HSE06-D3(BJ)//r2SCAN+rVV10 run on silanol-terminated SiO₂(101) in the α-cristobalite structure, αOH = 4.9 OH/nm² (single silanols only), reaction O-H* + VOCl3 → O-VOCl2* + HCl (first ligand exchange), lateral cell area of 1.63 nm² (remark: r2SCAN+rVV10 missed its lab check on barriers) finished: barrier height referenced to the adsorbed state = 0.53 eV, transition state energy with respect to the isolated reactants = -0.03 eV, activation energy of the reverse reaction starting from the adsorbed products = 0.63 eV, max(Ej − Ei) over all states i and later states j of the reaction path, including the desorbed state = 0.53 eV
scalar-relativistic PBE0 run on Ag–Ba pair (neutral atoms, isolated), lowest state found, impact parameter b = 0, vs. Ecm (remark: not checked against measurements) finished: r_min at 1 eV = 2.221 Å, r_min at 3 eV = 2.053 Å, r_min at 10 eV = 1.786 Å, r_min at 30 eV = 1.518 Å, r_min at 100 eV = 1.230 Å, r_min at 300 eV = 0.987 Å